DFT results

r2SCAN+rVV10 predicts that a surface Cl atom (bonded to Si, and to Hf of the adsorbate; 0.1 Å below the adsorbate-free surface's top heavy atom; one of 2 alike) beside intact adsorbed HfF4 on dimerized Si(100) (2×1) with a monolayer of Cl, one on each dimer atom (adsorption density 0.85 nm⁻²) (remark: at best metastable, as a reacted form is lower) has a bond length Cl-Si of 2.11 Å and a bond length Cl-Hf (to the adsorbate) of 2.92 Å.